First-principles data

Ca3AlGa2Si2NbO14 in C2, +0.5% uniaxial strain along [100]
functional: r2SCAN
lowest optical phonon at the zone centre (negative if imaginary): 58.55 cm⁻¹
mean electronic relative permittivity: 3.286
long-wavelength refractive index (mean over directions): 1.813